| formula | space group | case | method | energy relative to the unstrained cell [meV/atom] | uniaxial stress, positive in tension [GPa] |
|---|---|---|---|---|---|
| LiIBr2 | P63/mmc, hexagonal | -2% uniaxial strain parallel to [1-100] | r2SCAN meta-GGA | 0.770 | -0.397 |